| compound | space group | system | functional | remark | highest zone-center phonon [cm⁻¹] |
|---|---|---|---|---|---|
| L10 NiPt | - | - | CHGNet 0.3.0 (machine-learned potential) | without LO-TO splitting | 192 |
| NaCl-type SnSe | - | (001)-plane biaxial strain: +0.8% | GGA-PBEsol | without LO-TO splitting | 37 |
| Sc2InN3 | P-3m1, No. 164 | (10-10)-plane biaxial strain: +1% | GGA-PBEsol | without LO-TO splitting | 619 |
| Hf2Zr3CN4 | R-3m, No. 166 | - | SevenNet-l3i5 (machine-learned potential) | without LO-TO splitting | 581 |